Formula; Space group; Functional; Hyperbolic bandwidth [eV]; Chroma in the L*a*b* color space; CIELAB lightness; Color coordinate a*; b*; Lowest principal plasma energy [eV]
Ag5Ca2; Ibam; r²SCAN; 0.00; 9; 90; -1; 9; 4.19